Computed values

Within LAK, HfSn2 in Cmcm is found to have a calculated E_g of 0.00 eV.

VPt2Ga in No. 194 was studied in r2SCAN meta-GGA, where its net spin moment equals 0.32 μB per atom.